Computed values

Within r2SCAN, S_C-O_i in 4H-SiC (4H phase, q = 0, C lattice site with 4 C–Si distances of 1.89 Å) (remark: such values missed their lab check) is found to have a C 1s BE(defective) − BE(pristine), initial state only, 2-atom mean for the lower-valued of 2 kinds of site at 2.7 Å from the defect centre of -0.73 eV, a carbon 1s initial-state chemical shift in binding energy, referenced to the perfect lattice and averaged over the 2 atoms in the higher-valued of 2 distinct sets lying 2.7 Å from the centre of the defect of -0.17 eV, an initial-state chemical shift of the carbon 1s binding energy for one atom 3.6 Å from the centre of the defect, referenced to the perfect lattice of -0.32 eV and an initial-state chemical shift of the carbon 1s binding energy for one atom 3.8 Å from the centre of the defect, referenced to the perfect lattice of 0.17 eV.